Simulation summary

PtU [Cmcm], +3.6% equibiaxial strain in (001) by LDA => electronic DOS in a window of about ±0.2 eV centered on the Fermi energy 2.572 states/eV per atom, average v_F 1.296 10⁵ m/s, degree of spin polarisation around E_F 5.06 %
MnFe14Co [Cmmm] by MEAM (force field) => lowest optical-branch frequency at the BZ center (negative for an imaginary mode) 78.99 cm^-1
C8H7BrO2Ru [P-1] by r²SCAN+rVV10 => calculated direct gap E_g,dir 2.775 eV
CrAlZr6O2 [Amm2], P = 2 GPa by r2SCAN => lattice constant a 8.795 angstrom, b-axis length 3.337 angstrom, length of lattice vector c 11.35 angstrom, mass density 6.566 g/cm^3, average nearest-neighbor distance ⟨d_NN⟩ 2.385 angstrom, shortest Zr–neighbor distance in the first coordination shell 2.268 angstrom